Calculated properties

r2SCAN run on GdCuPb (P63mc, no. 186), recoil-free γ-ray resonance absorption by gadolinium-155 finished: δ(Gd) relative to the SmPd3 source = 0.50 mm/s, Mössbauer quadrupole coupling of gadolinium = -1.17 mm/s, Vzz(Gd) = -2.65 ×10²¹ V/m², ηQ(Gd) = 0.00
r²SCAN+rVV10 run on C7H9N (C2/c, no. 15) finished: Vzz(N) = -9.88 ×10²¹ V/m², ηQ(N) = 0.36, size of the N NMR quadrupolar coupling CQ = 4.88 MHz, highest N NQR frequency = 4.10 MHz
r2SCAN run on NbPdAuZn (P4mm, no. 99) finished: interband imaginary permittivity ε″ at 3 eV = 14, interband imaginary permittivity ε″ at 5 eV = 9.6
r2SCAN run on GdNiBi (F-43m) finished: electron effective mass for density of states calculations = 3.0 m_e, NC (300 K) = 1.3e+20 per cm³, gap to the next-higher conduction band in the same spin channel = 0.86 eV, effective mass (holes) = 0.32 m_e, density of states effective mass of holes = 0.81 m_e, valence band effective density of states Nv at 300 K = 1.8e+19 per cm³
r2SCAN run on YNi2Cu10 (Fmmm, no. 69) finished: electronic DOS at the Fermi energy = 0.47 per eV per atom
r²SCAN+rVV10 run on C3H4CdIN3S (P21/c, no. 14) finished: E_hull = 226 meV atom⁻¹, cohesive energy (E_coh) = 4.19 eV/atom, D_calc = 2.98 g/cm3, formation energy with SOC = -0.130 eV/atom
r²SCAN+rVV10 run on AlAsS3 (C2/m) finished: electron effective mass for density of states calculations = 0.83 m_e, NC (300 K) = 1.9e+19 per cm³, energy difference between the first and second conduction bands = 0.38 eV, effective mass (holes) = 0.98 m_e, density of states effective mass of holes = 5.9 m_e, valence band effective density of states Nv at 300 K = 3.6e+20 per cm³
r²SCAN+rVV10 run on C15H19N (P-1) finished: ⟨q_Bader⟩(C) = 0.05 e, ⟨q_Bader⟩(H) = 0.02 e, ⟨q_Bader⟩(N) = -1.06 e
r2SCAN run on Mg6NiRh2 (P42/mnm) finished: ⟨q_Bader⟩(Mg) = 1.48 e, ⟨q_Bader⟩(Ni) = -1.74 e, ⟨q_Bader⟩(Rh) = -3.56 e
r2SCAN run on Pd2AuIn2 (Cmc21, no. 36) finished: Fermi-level DOS projected onto Pd 4d orbitals (per eV per Pd atom) = 0.21, Fermi-level DOS projected onto Au 5d orbitals (per eV per Au atom) = 0.082, Fermi-level DOS projected onto In 5s orbitals (per eV per In atom) = 0.097, Fermi-level DOS projected onto In 5p orbitals (per eV per In atom) = 0.34
r2SCAN run on gamma-TiCu (P4/nmm) finished: elastic stiffness C11 = 199 GPa, elastic stiffness C12 = 115 GPa, elastic stiffness C13 = 116 GPa, elastic stiffness C33 = 210 GPa, elastic stiffness C44 = 87.0 GPa, elastic stiffness C66 = 95.7 GPa
r²SCAN+rVV10 run on Ba2Au4BiSb3 (P-4m2, no. 115) finished: Vzz(Ba) = 1.44 ×10²¹ V/m², ηQ(Ba) = 0.33, size of the Ba NMR quadrupolar coupling CQ = 8.23 MHz, highest Ba NQR frequency = 4.19 MHz, Vzz(Bi) = -56.6 ×10²¹ V/m², ηQ(Bi) = 0.00
HSE06 run on copper(II) hexafluoroarsenate (Cu(AsF6)2) (P-1, no. 2) finished: magnitude of the largest Cu magnetic moment within atomic spheres = 0.85 μ_B
r2SCAN run on Ag7Zn2GaSn2 (Cmmm, no. 65) finished: interband imaginary permittivity ε″ at 0.5 eV = 71, interband imaginary permittivity ε″ at 0.75 eV = 77, interband imaginary permittivity ε″ at 1 eV = 55, interband imaginary permittivity ε″ at 1.25 eV = 34, interband imaginary permittivity ε″ at 1.5 eV = 23, interband imaginary permittivity ε″ at 2 eV = 14
r2SCAN run on Ca3In2(SeO3)6 (R-3c, no. 167) finished: mean Bader basin volume V_Bader of Ca = 12.2 Å3, mean Bader basin volume V_Bader of In = 11.4 Å3, mean Bader basin volume V_Bader of Se = 16.3 Å3, mean Bader basin volume V_Bader of O = 15.2 Å3
r2SCAN run on CeNi2Sn2 (I4/mmm) finished: total magnetic moment per atom = 0.00 Bohr magnetons per atom